Computed values

formula	symmetry	method	maximum absolute site-projected moment within Cu spheres [Bohr magnetons]
La3YCu2O8	P4mm	HSE06	0.66